Computed values

Calculations on Na$_3$VO$_4$·3H$_2$O in R3, no. 146 with r²SCAN yield a frequency of the most intense Raman mode of 344 cm⁻¹, a strongest Raman peak area as % of total spectral area of 15, a differential Raman cross section per unit volume of the strongest line of 61 ×10⁻⁹ per cm per sr, a Raman efficiency (total) of 390 ×10⁻⁹ per cm per sr and an isotropic average of the electronic dielectric tensor of 2.64.
Calculations on Ba(BF$_4$)F in Pmn2$_1$, no. 31 with r²SCAN yield a frequency of the most intense Raman mode of 787 cm⁻¹, a strongest Raman peak area as % of total spectral area of 20, a differential Raman cross section per unit volume of the strongest line of 9.8 ×10⁻⁹ per cm per sr, a Raman efficiency (total) of 50 ×10⁻⁹ per cm per sr and an isotropic average of the electronic dielectric tensor of 2.14.
With r²SCAN, we obtain for γ-orthorhombic boron a frequency of the most intense Raman mode of 889 cm⁻¹, a strongest Raman peak area as % of total spectral area of 25, a differential Raman cross section per unit volume of the strongest line of 11000 ×10⁻⁹ per cm per sr, a Raman efficiency (total) of 44000 ×10⁻⁹ per cm per sr and an isotropic average of the electronic dielectric tensor of 11.18. In the lab, B (beta-rhombohedral, R-3m) shows an electronic permittivity of 8.4 (polycrystal, short-wavelength side of the 21 um absorption band).
With r²SCAN, we obtain for Sc$_3$AlO$_6$ in R$\bar{3}$, no. 148 a frequency of the most intense Raman mode of 356 cm⁻¹, a strongest Raman peak area as % of total spectral area of 16, a differential Raman cross section per unit volume of the strongest line of 55 ×10⁻⁹ per cm per sr, a Raman efficiency (total) of 340 ×10⁻⁹ per cm per sr and an isotropic average of the electronic dielectric tensor of 4.01.
With r²SCAN, we obtain for BaAg$_5$ in P6/mmm, no. 191 a frequency of the most intense Raman mode of 81 cm⁻¹.
Calculations on ZnIn2Te4 in I-4 with r²SCAN+rVV10 and r²SCAN yield a frequency of the most intense Raman mode of 101 cm⁻¹, a strongest Raman peak area as % of total spectral area of 50, a differential Raman cross section per unit volume of the strongest line of 13000 ×10⁻⁹ per cm per sr, a Raman efficiency (total) of 27000 ×10⁻⁹ per cm per sr and an isotropic average of the electronic dielectric tensor of 8.73.
Calculations on KF·2H$_2$O in Pmc2$_1$, no. 26 with r²SCAN+rVV10 and r²SCAN yield a frequency of the most intense Raman mode of 3530 cm⁻¹, a strongest Raman peak area as % of total spectral area of 45, a differential Raman cross section per unit volume of the strongest line of 41 ×10⁻⁹ per cm per sr, a Raman efficiency (total) of 91 ×10⁻⁹ per cm per sr and an isotropic average of the electronic dielectric tensor of 1.91.
With r²SCAN, we obtain for scandium carbodiimide in R$\bar{3}$c, no. 167 a frequency of the most intense Raman mode of 309 cm⁻¹, a strongest Raman peak area as % of total spectral area of 28, a differential Raman cross section per unit volume of the strongest line of 540 ×10⁻⁹ per cm per sr, a Raman efficiency (total) of 1900 ×10⁻⁹ per cm per sr and an isotropic average of the electronic dielectric tensor of 4.32.
Calculations on SrYAl3O7 in Cmm2 with r²SCAN yield a frequency of the most intense Raman mode of 611 cm⁻¹, a strongest Raman peak area as % of total spectral area of 9, a differential Raman cross section per unit volume of the strongest line of 7.7 ×10⁻⁹ per cm per sr, a Raman efficiency (total) of 87 ×10⁻⁹ per cm per sr and an isotropic average of the electronic dielectric tensor of 3.05.
Calculations on RuSbAs in Pmn2$_1$, no. 31 with r²SCAN yield a frequency of the most intense Raman mode of 217 cm⁻¹, a strongest Raman peak area as % of total spectral area of 28, a differential Raman cross section per unit volume of the strongest line of 6400 ×10⁻⁹ per cm per sr, a Raman efficiency (total) of 23000 ×10⁻⁹ per cm per sr and an isotropic average of the electronic dielectric tensor of 21.21.
With r²SCAN, we obtain for calcium thiocyanate in C2/c, no. 15 a frequency of the most intense Raman mode of 157 cm⁻¹, a strongest Raman peak area as % of total spectral area of 16, a differential Raman cross section per unit volume of the strongest line of 270 ×10⁻⁹ per cm per sr, a Raman efficiency (total) of 1700 ×10⁻⁹ per cm per sr and an isotropic average of the electronic dielectric tensor of 3.51.
With r²SCAN+rVV10 and r²SCAN, we obtain for Ag$_2$CdSiTe$_2$Se$_2$ in C2, no. 5 a frequency of the most intense Raman mode of 186 cm⁻¹, a strongest Raman peak area as % of total spectral area of 49, a differential Raman cross section per unit volume of the strongest line of 6400 ×10⁻⁹ per cm per sr, a Raman efficiency (total) of 13000 ×10⁻⁹ per cm per sr and an isotropic average of the electronic dielectric tensor of 8.24.
Calculations on SrCuGaF$_6$ in C2, no. 5 with r²SCAN yield a frequency of the most intense Raman mode of 537 cm⁻¹, a strongest Raman peak area as % of total spectral area of 28, a differential Raman cross section per unit volume of the strongest line of 37 ×10⁻⁹ per cm per sr, a Raman efficiency (total) of 130 ×10⁻⁹ per cm per sr and an isotropic average of the electronic dielectric tensor of 2.33.
Calculations on Cs$_2$LiAsO$_4$ in Cmc2$_1$, no. 36 with r²SCAN yield a frequency of the most intense Raman mode of 817 cm⁻¹, a strongest Raman peak area as % of total spectral area of 16, a differential Raman cross section per unit volume of the strongest line of 30 ×10⁻⁹ per cm per sr, a Raman efficiency (total) of 180 ×10⁻⁹ per cm per sr and an isotropic average of the electronic dielectric tensor of 2.75.
With r²SCAN, we obtain for alpha-aluminum arsenate a frequency of the most intense Raman mode of 416 cm⁻¹, a strongest Raman peak area as % of total spectral area of 38, a differential Raman cross section per unit volume of the strongest line of 95 ×10⁻⁹ per cm per sr, a Raman efficiency (total) of 250 ×10⁻⁹ per cm per sr and an isotropic average of the electronic dielectric tensor of 2.56.
Calculations on ordered Mg$_{0.5}$Hg$_{0.5}$Te in P$\bar{4}$m2, no. 115 with r²SCAN+rVV10 and r²SCAN yield a frequency of the most intense Raman mode of 126 cm⁻¹, a strongest Raman peak area as % of total spectral area of 62, a differential Raman cross section per unit volume of the strongest line of 1100 ×10⁻⁹ per cm per sr, a Raman efficiency (total) of 1700 ×10⁻⁹ per cm per sr and an isotropic average of the electronic dielectric tensor of 7.91.